{"compound": "niobium trialuminide", "space_group": "I4/mmm", "system": "D0_22 structure, 0.2 at.% excess Al", "method": "r²SCAN + dilute-defect thermodynamics", "remark": "this method missed its lab check on diffusion in compounds; uses lower magnetic states in which it wasn't relaxed", "apparent c-axis diffusion activation energy at 300 °C, Nb antisite–vacancy complex mechanism, formation plus migration [eV]": 8.38}